Computed values

crystal; case; functional; remark; IR band intensity per simulation cell (electric field along the surface normal) [km/mol]
(101) surface of α-cristobalite SiO2 with 4.9 Q³ silanols/nm²; "band of the C-H stretch of CH bonded to two C and Ir (mixed with the antisymmetric C-H stretch of CH2 bonded to two C; 5 modes per cell) at the reacting site after the step O-H* + Ir(EtCp)(cod) → O-Ir(cod)* + EtCpH (cod = 1,5-cyclooctadiene), 1.6 nm² cell"; rev-vdW-DF2; "not checked against measurements; the product may have lower forms"; 15